Simulation summary

Crystal & Symmetry & System & Method & Remark & Result \\
\hline
zirconium diboride & P6/mmm & In solute, chemical potentials bounded by the elemental phases or spontaneous vacancy formation, competing compounds not considered & optB86b-vdW on r²SCAN geometries & not checked against measurements; may not be converged with the cell's size; this route is in doubt & equilibrium activation energy of diffusion as an interstitial, from its most stable site (Zr-rich) 10.33 eV; equilibrium activation energy of diffusion as an interstitial, from its most stable site (B-rich) 12.81 eV \\
pentatitanium trisilicide & P63/mcm & Sb solute, chemical potentials bounded by the elemental phases or spontaneous vacancy formation, competing compounds not considered & r2SCAN & not checked against measurements & equilibrium activation energy of diffusion as an interstitial, from its most stable site (Ti-rich) 4.89 eV; equilibrium activation energy of diffusion as an interstitial, from its most stable site (Si-rich) 3.06 eV \\
rhodium silicide & Pnma & Ti solute, chemical potentials bounded by the elemental phases or spontaneous vacancy formation, competing compounds not considered & r2SCAN & not checked against measurements & equilibrium activation energy of diffusion as an interstitial, from its most stable site (Rh-rich) 3.76 eV; equilibrium activation energy of diffusion as an interstitial, from its most stable site (Si-rich) 3.68 eV \\
titanium monosilicide & Pnma & Pt solute, chemical potentials bounded by the elemental phases or spontaneous vacancy formation, competing compounds not considered & r2SCAN & not checked against measurements & equilibrium activation energy of diffusion as an interstitial, from its most stable site (Ti-rich) 5.92 eV; equilibrium activation energy of diffusion as an interstitial, from its most stable site (Si-rich) 4.32 eV \\
Nb4N3 & I4/mmm & Ti solute, chemical potentials bounded by the elemental phases or spontaneous vacancy formation, competing compounds not considered & PBEsol on r²SCAN geometries & not checked against measurements & equilibrium activation energy of diffusion as an interstitial, from its most stable site (Nb-rich) 8.69 eV; equilibrium activation energy of diffusion as an interstitial, from its most stable site (N-rich) 10.73 eV \\
palladium silicide & P-62m & Pt solute, chemical potentials bounded by the elemental phases or spontaneous vacancy formation, competing compounds not considered & RPBE on r²SCAN geometries & not checked against measurements; this route is in doubt & equilibrium activation energy of diffusion as an interstitial, from its most stable site (Pd-rich) 1.87 eV; equilibrium activation energy of diffusion as an interstitial, from its most stable site (Si-rich) 2.67 eV \\
trimolybdenum silicide & Pm-3n & Li solute, chemical potentials bounded by the elemental phases or spontaneous vacancy formation, competing compounds not considered & r2SCAN & not checked against measurements & equilibrium activation energy of diffusion as an interstitial, from its most stable site (Mo-rich) 4.89 eV; equilibrium activation energy of diffusion as an interstitial, from its most stable site (Si-rich) 4.91 eV \\